Calculated properties

compound  symmetry  case  method  remark  me* [mₑ]
C4H8N2O2Se  P-1  (010) plane strained biaxially by +0.5%  rVV10  doubtful  3.35